crystal  space group  case  method  remark  average volume per atom [A^3/atom]
tetragonal strontium platinum silver antimonide (Sr₂Pt₄AgSb₃)  No. 115  -1.5% [001] uniaxial strain  OFR2  -  22
YCrNi4  F-43m  -  DFT (PBEsol)  -  13
orthorhombic potassium cadmium germanide (K₂CdGe)  No. 63  -  DFT-LDA  -  30
monoclinic RbBe₄As₂P  No. 12  -  DFT (r2SCAN)  -  17
monoclinic barium strontium titanium oxide (Ba₂SrTi₃O₉)  No. 8  -  vdW-DF-C09  -  12
tetragonal intermetallic Mg₂Mo₄NiRh₅  No. 139  -  DFT (PBEsol)  -  14
monoclinic indium aluminum antimonide (In₅AlSb₆)  No. 6  -  hybrid DFT (HSE06)  -  34
LaIr2In2  I4/mmm  -  DFT (r2SCAN)  -  22
tetragonal MnCu₄ZnGaSn  No. 123  -  DFT (PBEsol)  -  14
monoclinic ordered In₀.₇₅Ga₀.₂₅SbSeTe₂  No. 6  -  PET-OMAD-S+D3(BJ) (machine-learned potential)  -  27
trigonal Al₄B₂P₅Sb  No. 156  -  DFT (PBEsol)  -  18
tetragonal intermetallic Rh₃IrAl₄  No. 123  -  hybrid DFT (HSE06)  -  13
monoclinic zirconium molybdenum tungsten oxide (ZrMoWO₈)  No. 8  +0.75% [010] uniaxial strain  MS1  -  17
cubic Ba₃GeO₅  No. 215  -  MACE-MPA-0 (machine-learned potential)  -  20
tetragonal tantalum nickel germanide (TaNiGe)  No. 129  -  SevenNet-0 (machine-learned potential)  -  14
Ca2In3GaB4O14  R3  -  DFT (PBEsol)  -  15
triclinic ordered Hg₀.₅Zn₀.₅Se₀.₅Te₀.₅  No. 1  P1 configuration, 58% heteroatomic pairs  Stillinger-Weber (force field)  -  28
Zr2CoZn  P4/mmm  -  hybrid DFT (HSE06)  not the ground state; doubtful  17
tetragonal intermetallic MgIr₂Ga₂  No. 127  -  DFT (r2SCAN)  -  15
Ti3NbRu2  P4/mmm  -  r2SCAN-L  -  16
monoclinic In₄PbGe₃Te₄  No. 6  biaxial ε_∥ = +0.75%, (001) plane  HSE06+D3(BJ)  -  31
Al3N2As  Cmc21  +1.5% biaxial strain in the (001) plane  PET-OMAD-S (machine-learned potential)  -  14
monoclinic Sn₃PtSSe₇  No. 8  -  rVV10  -  25
cubic intermetallic YLaAl₄  No. 216  -  DFT (r2SCAN)  -  21